Simulation summary

crystal	space group	functional	density [g/cm³]	average distance from each atom to its closest neighbor [Å]	lattice parameter a [Å]	b-axis lattice constant [Å]	c lattice constant [Å]	β (conventional cell) [°]
LaYO$_{3}$ (lanthanum yttrium oxide)	#11	PBEsol	6.290	2.273	5.858	3.757	6.618	90.66